DFT results

compound; space group; case; method; remark; result; measured
ordered MgS0.5Te0.5; R3m, No. 160; (11-20) face, 8.5 Å thin film; WC; -; valence band maximum below the vacuum level 5.79 eV; -
Sr2Pd4PSb3; P-4m2; Bi substituting for Sb (4-fold site), 1 in 12; HSE; doubtful: it includes the strain energy of another functional's geometry; substitution energy E_sub 0.55 eV; -
PtSSe; -; ultrathin sheet; HSE; doubtful; CBM depth below vacuum 4.14 eV; -
CaGa3Al; I4mm, No. 107; (100) face, 8.6 Å thin film; r²SCAN+SOC; doubtful: it includes the strain energy of another functional's geometry; E_surf 0.76 J m-2; -
ZrCo3B2; P6/mmm, No. 191; substitutional gallium impurity at the boron site, 1 out of 12; HSE; -; substitution energy E_sub 0.55 eV; -
AlBiO4; Cmmm, No. 65; (100) face, 13.0 Å thin film; rev-vdW-DF2; doubtful: it includes the strain energy of another functional's geometry; E_surf 1.50 J m-2; -
Ti3Pd2; P4/mmm; -; r²SCAN; -; total magnetic moment per atom 0.22 μB per atom; -
CaPdSn; P31m, No. 157; substitutional silver impurity at the palladium site (next to 6 Ca and 3 Sn), 1 out of 9; SOGGA; -; electronic DOS in a window of about ±0.4 eV centered on the Fermi energy 0.518 states/eV per atom; -
Sc4InAlN6; P2/m; Pb substituting for Al, 1 in 4; SG4; doubtful: it includes the strain energy of another functional's geometry; substitution energy E_sub 5.14 eV; -
CePtIn; P-62m, No. 189; (10-10) face, 19.5 Å thin film; HSE; -; work function 3.02 eV; -
LaAlGe2; P-3m1, No. 164; -; r²SCAN; -; bulk modulus B_0 71 GPa; -
Ca2Ru2O7; I4_1/amd, No. 141; substitutional indium impurity at the ruthenium site, 1 out of 8; GGA-PBEsol; -; electronic DOS in a window of about ±0.4 eV centered on the Fermi energy 0.678 states/eV per atom; -
YScCSe; R3m, No. 160; -; HISS; -; "computed min. direct gap 1.646 eV; harmonic average of the effective mass of holes over crystal directions 0.427 mₑ"; -
titanium dioxide-B; -; -; r²SCAN; -; formation energy per atom -3.37 eV atom⁻¹; TiO2 (phase not stated): formation enthalpy = -938.7 kJ/mol (298 K)
Ba2Pt; -; (11-20) slab, ≈9-Å-thick layer; vdW-DF3-opt2; -; computed band gap 0.00 eV; -
SrAgIn; P-62m, No. 189; -; GGA-PBEsol; -; bulk modulus B_0 45 GPa; -
Nb2N3; Pnma, No. 62; -; GGA-PBEsol; -; computed band gap 0.00 eV; -
GdGa2; P6/mmm, No. 191; (11-20) face, 8.4 Å thin film; PBEsol+SOC; -; "electronic DOS in a window of about ±0.2 eV centered on the Fermi energy 0.948 states/eV per atom; maximum local spin moment 6.804 Bohr magnetons; largest magnitude of the atomic orbital moment μ_L 0.127 Bohr magnetons"; -
AlB2N2P; P3m1, No. 156; substitutional silicon impurity at the nitrogen site (site 2 of 4), Si doping level: 25%; r²SCAN; -; electronic DOS in a window of about ±0.4 eV centered on the Fermi energy 0.113 states/eV per atom; -
Cs2TeCl4Br2; I4/mmm, No. 139; (100) face, 15.1 Å thin film; HISS; -; CBM depth below vacuum 3.54 eV; -
Ni3Cu; R-3m, No. 166; (11-20) face, 7.4 Å thin film; r²SCAN; -; computed band gap 0.00 eV; -
RhTaO4; P2/c, No. 13; -; HSE; -; volume 10.9 Å^3/atom; -
Janus SnSSe; P3m1; sheet, 2 layers; rev-vdW-DF2; doubtful; CBM depth below vacuum 5.81 eV; -
Tl3In2I5; C2/m; -; r²SCAN; -; "a-axis lattice constant 16.47 Å; b-axis length 4.966 Å; c-axis length 12.16 Å"; -